Relaxed structures from a DFT study of the etch step (*Ge)2(*GeH)Ge(SH) + HF(g) + HF(g) → (*Ge)(*GeH)GeF(SH) + *GeH + HF(g) (HF breaking the Ge-Ge back bond, with a second HF as the proton's relay) on Ge(100)-(2×1), with one SH and one H on each dimer, and every SH on the same side of the row

They can include metastable forms and reference structures, such as a clean host or a free molecule. Learned potentials proposed many of the starting structures, and made any amorphous part.

A slab (FGe56H25S4), relaxed in r2SCAN+rVV10 with the first 32 atoms held:
86
Lattice="11.3135 0 0 0 11.3135 0 0 0 27.5" pbc="T T F"
H 3.677 0.849 6.008
H 9.332 0.846 6.002
H 4.809 1.98 6.006
H 10.468 1.982 6.001
H 0.847 3.673 6.001
H 6.505 3.678 6.008
H 1.982 4.81 6.002
H 7.637 4.81 6.006
H 3.674 6.501 6
H 9.333 6.506 6.008
H 4.812 7.637 6.001
H 10.465 7.64 6.005
H 0.85 9.334 6.009
H 6.503 9.33 6.001
H 1.98 10.467 6.006
H 7.641 10.466 6
Ge 2.828 0 6.938
Ge 8.485 0 6.938
Ge 0 2.828 6.938
Ge 5.657 2.828 6.938
Ge 2.828 5.657 6.938
Ge 8.485 5.657 6.938
Ge 0 8.485 6.938
Ge 5.657 8.485 6.938
Ge 1.414 1.414 8.353
Ge 7.071 1.414 8.353
Ge 4.243 4.243 8.353
Ge 9.899 4.243 8.353
Ge 1.414 7.071 8.353
Ge 7.071 7.071 8.353
Ge 4.243 9.899 8.353
Ge 9.899 9.899 8.353
Ge 8.47 8.499 9.75
Ge 5.661 0.019 9.75
Ge 11.287 0.022 9.76
Ge 8.494 2.805 9.758
Ge 2.816 2.851 9.771
Ge 0.046 5.625 9.766
Ge 5.629 5.675 9.765
Ge 2.847 8.45 9.752
Ge 4.247 1.444 11.138
Ge 7.044 4.22 11.097
Ge 9.908 7.051 11.074
Ge 1.407 9.879 11.068
Ge 9.891 1.423 11.249
Ge 7.074 9.941 11.181
Ge 1.458 4.248 11.29
Ge 4.239 7.07 11.263
Ge 8.483 5.629 12.418
Ge 0.01 8.454 12.443
Ge 2.817 11.286 12.43
Ge 5.669 2.846 12.56
Ge 5.647 8.576 12.61
Ge 11.305 2.84 12.699
Ge 8.477 11.293 12.684
Ge 2.874 5.662 12.809
Ge 7.158 7.103 13.807
Ge 1.435 1.281 13.944
Ge 6.991 1.411 14.041
Ge 9.816 4.333 14.002
Ge 1.313 7.139 14.046
Ge 9.962 9.793 13.965
Ge 4.144 9.965 13.997
Ge 4.331 4.121 14.205
H 6.17 6.175 14.523
Ge 8.946 7.96 15.221
Ge 5.088 0.478 15.313
Ge 3.243 2.202 15.268
Ge 8.17 3.118 15.328
Ge 10.739 6.193 15.297
Ge 2.286 9.007 15.275
Ge 0.487 10.758 15.255
Ge 6.13 4.358 16.016
H 8.755 2.582 16.641
H 5.452 0.069 16.746
H 11.072 5.822 16.748
H 2.666 8.668 16.723
F 6.385 5.942 16.775
S 2.188 2.664 17.177
S 8.25 8.736 17.199
S 11.181 0.041 17.321
H 7.598 7.601 17.521
H 10.376 10.281 17.472
H 3.333 2.907 17.855
S 5.701 3.274 17.96
H 5.164 4.379 18.509
